Calculated properties

Calculations on a Pt atom (bonded to 3 C, and to 3 Mo of the surface) of intact adsorbed Pt(MeCp)Me3 on bare Mo(110) (coverage 0.89 per nm²) with r2SCAN+rVV10 (remark: partly dissociated, with a bond stretched by over 18%) yield a shortest Pt-C bond distance of 2.10 Å, a length of the longest platinum–carbon bond of 2.12 Å, a distance from Pt to the nearest surface Mo atom of 2.66 Å, a longest Pt–Mo bond length to the surface of 2.70 Å and a vertical distance above the highest heavy atom of the adsorbate-free surface of 2.1 Å.